Simulation summary

aqueous [Au(C3H3O4)(H2O)], linear, singlet, ligand bound by 1 carboxyl O, protonated at carboxyl O; ligand, in any protonation state: malonate by ωB97M-V/SMD//B3LYP-D4 with 12 explicit outer waters => total intrinsic atomic orbital charge on the outer waters 0.10 e
pristine rutile SnO$_2$(110), reaction Sn(SCH3)* + CH3SH(g) → Sn(SCH3)2* + H* (on O) at a top Sn atom (originally bonded to 5 O), cell area 1.29 nm² by HSE06-D3(BJ)//r²SCAN+rVV10 (remark: not checked against measurements; a state may be metastable; sensitive to the slab's thickness) => reaction energy of the ligand's uptake -0.53 eV
cubic ordered Mg$_{0.75}$Cd$_{0.25}$Te (P$\bar{4}$3m, cubic), substitutional Sb on the Te site, ordered phase of the alloy by r²SCAN+rVV10 (remark: this charge state isn't settled) => distance from the Sb atom to its nearest neighbour, Mg (charge +1) 2.76 Å, displacement of the Sb atom from the lattice site (charge +1) 0.67 Å
zinc-blende GaP (F-43m), Zn on Ga's site next to interstitial H, charge -1, spin 1/2, about Cs symmetry, nucleus: P with 4 Ga at 2.36 to 2.38 Å, 2.38 Å from the atom with the most spin by PBEsol on HSE06 geometries (remark: this charge is never the stable one; the isotropic part lacks core polarization; in a test radical the isotropic part was over 25% off the all-electron value) => isotropic ³¹P hyperfine coupling a 114 MHz, axial ³¹P hyperfine coupling b (A∥ = a + 2b) 13.4 MHz
amorphous GaZnO_x (Ga/Zn = 2/1), O atom (bonded to 2 Ga and 1 Zn at 1.81 to 2.03 Å), defect-free quenched configuration #4 by LAK on r²SCAN geometries (remark: such values missed their lab check; a learned potential made the glass) => quadrupole coupling C_Q of ¹⁷O 4.69 MHz
Cu diffusion along the coincidence interface of Al(111) with N-terminated TiN(111), matched at 13:12 surface cells, rotated by 16.1°, TiN strained by -1.7% and -1.7% by GGA-PBEsol (remark: the same calculation in r2SCAN missed its lab check; an idealized interface; the clean interface may be only metastable) => activation energy including any defect formation (along [-101]) 1.15 eV, activation energy including any defect formation (along [1-21]) 1.15 eV, activation energy in the easiest direction minus the bulk's -0.19 eV, activation energy in the easiest direction minus the bulk's, plus the segregation energy -0.46 eV
hydroxylated ($\bar{1}$11) surface of monoclinic ZrO$_2$ with 4.5 bridging OH groups per nm², O atom (bonded to C, and to Zr of the surface) of intact adsorbed RuCpEt(CO)2, adsorbed at an areal density of 0.75/nm² by r²SCAN+rVV10 => bond length O-C 1.16 Å, bond length O-Zr (to the surface) 2.59 Å, height above the adsorbate-free surface's top heavy atom 1.3 Å
H-covered In0.5Ga0.5P(001)-2×2, reaction SiH4(g) + H* → SiH3* + H2(g) (exchange with a surface group; the molecule's H atom bonds to the surface group's H atom, and the rest of the molecule stays on the surface) at a surface P atom, one H on each dimer, 1.28 nm² cell by transition-state theory on rev-vdW-DF2//r²SCAN+rVV10 (remark: not checked against measurements; one random arrangement of the alloy) => log10 of the rate of crossing the barrier in s⁻¹ (from the gas at 1 Torr, per free site, 400 °C) -4.3, log10 of the rate of crossing the barrier in s⁻¹ (from the gas at 1 Torr, per free site, 550 °C) -2.8, log10 of the rate of crossing the barrier in s⁻¹ (from the gas at 1 Torr, per free site, 700 °C) -1.8, log10 of the rate constant of crossing the barrier in s⁻¹ (from the adsorbed state, 400 °C) 2.8, log10 of the rate constant of crossing the barrier in s⁻¹ (from the adsorbed state, 550 °C) 4.5
Ge(001)-2×1 surface without adsorbates, gain peak (mostly the Ge-H stretch of GeH bonded to three Ge) in the infrared difference spectrum (after less before, reacting groups only, field normal to the surface, 20 cm-1 line width) of the step AsH3(g) → AsH2* + H* (at the two atoms of one dimer (bare Ge and bare Ge)), simulation cell of 2.6 nm² by r²SCAN+rVV10 (remark: not checked against measurements; the product may have lower forms) => infrared intensity gained (per cell, as that of one line of the same height) 20 km/mol
anatase TiO$_2$ co-doped with 1 Gd substituting for Ti and 1 interstitial H per 16 formula units, stress-free P1 cell, most stable atomic arrangement found, axes from the ideal anatase lattice (a ≤ b), evaluated for a single domain at 0 K with strain clamped by DFT-LDA (remark: the same calculation in r2SCAN+rVV10 missed its lab check; functionals disagree on whether it's polar; the cell is polar, so this may be a frozen ferroelectric's response) => permittivity between fields of ±1 MV/cm (along a) 46.1, polarization induced by 1 MV/cm (along a, in the stiffer sense) 3.96 μC/cm², energy density stored at 1 MV/cm (along a, in the stiffer sense) 1.97 J/cm³, polarization induced by 1 MV/cm (along a, in the softer sense) 4.02 μC/cm², energy density stored at 1 MV/cm (along a, in the softer sense) 2.00 J/cm³
SiF$_3$-OSiF$_3$ cluster model of SiO$_2$ at the second transition state of silicon–oxygen bond scission by HF$_2$⁻ in aqueous medium, 3 further explicit waters, etchant at 1 mol/L, associative path; at this point: Si-F forms and H transfer by B3LYP-D4/C-PCM => Si-O distance (bond to the leaving group) 1.691 Å, magnitude of the imaginary frequency 73 cm-1, Si-F distance (forming bond) 2.726 Å, angle between the forming bond and the bond to the leaving group 72 degrees
EtOH adsorbed on α-quartz SiO2(0001) with 9.7 F per nm², 0.70 intact molecules per nm² by HSE06-D3//r²SCAN+rVV10 (remark: not checked against measurements) => adsorption energy (negative if bound) -0.41 eV